Calculated properties

| Formula | System | Theory | Zero-point correction to the reaction energy (from the separated reactants to the product) [eV] |
|---|---|---|---|
| Si(100)-(2×1), with one H on each dimer atom | etch step (*Ge)(*Si)(*SiH)SiH + F2(g) → (*Ge)(*SiH)SiHF + *SiF (F2 breaking the Si-Si back bond; Ge in place of one of the site's Si neighbours), 1.18 nm² cell | r2SCAN+rVV10 | 0.08 |